HfO₂-on-germanium system with (001) substrate orientation, added P atom (bonded to 1 O at 1.69 Å and 2 Ge at 2.40 to 2.44 Å; 0.3 Å into the Ge from the interface) at a Ge dangling bond (backed by two Ge and one O) with P in place of the Ge (charge 0; 0.3 Å into the Ge from the interface) in a stack by hybrid DFT (HSE06) (remark: one small model of the interface; includes a wider rearrangement of the stack) -> intrinsic-atomic-orbital (IAO) charge of P (ground state) 0.45 e